Computed values

* C₃Hf₄N₃Zr₂ (No. 8), boron substituting for carbon (B_{C}) (site 2 of 3), 8.33% B substitution: BLYP N(E) within ~0.4 eV of E_F 0.217 states/eV per atom
* PSnSr (No. 129), neutral vacant phosphorus site (Va_{P}), 24-atom host supercell: PBEsol (remark: doubtful: the average over energy may be far from the value at the Fermi level itself, and can even change the other way) N(E) within ~0.4 eV of E_F 0.248 states/eV per atom
* AuLa (No. 63), neutral boron interstitial (Bᵢ), 24-atom simulation cell, -0.5% equibiaxial strain parallel to (001): PBEsol N(E) within ~0.4 eV of E_F 0.830 states/eV per atom
* As₄LiNaSn₄ (No. 2): PBE N(E) within ~0.4 eV of E_F 0.299 states/eV per atom
* HfSi₄Ti (No. 2): PBE N(E) within ~0.4 eV of E_F 0.267 states/eV per atom
* AlB₃P₂Sb₂ (No. 35): LDA N(E) within ~0.4 eV of E_F 0.055 states/eV per atom
* ScVSe2Te2 (P-6m2), Bi substituting for Se, 1 in 8: LDA N(E) within ~0.4 eV of E_F 0.783 states/eV per atom, net magnetic moment of the simulation cell (spin only) 0.000 μB, max. atomic spin moment m_s 0.000 μB
* Br₈Ta₃, ultrathin sheet: LDA (remark: doubtful: the average over energy may be far from the value at the Fermi level itself, and can even change the other way) N(E) within ~0.4 eV of E_F 0.254 states/eV per atom
* GaInTe₂ (No. 166), nickel substituting for indium (Ni_{In}), substitution level 1/7: r²SCAN N(E) within ~0.4 eV of E_F 0.298 states/eV per atom
* rocksalt aluminum antimonide (No. 225): PBE (remark: doubtful) N(E) within ~0.4 eV of E_F 0.496 states/eV per atom
* Al₄W (No. 1), neutral tungsten-on-aluminum antisite (W_{Al}) (site 6 of 7), 30-atom host supercell: SCAN N(E) within ~0.4 eV of E_F 0.296 states/eV per atom
* NbWAlC (P-6m2), neutral Nb-on-W antisite, 32-atom cell: LDA N(E) within ~0.4 eV of E_F 0.426 states/eV per atom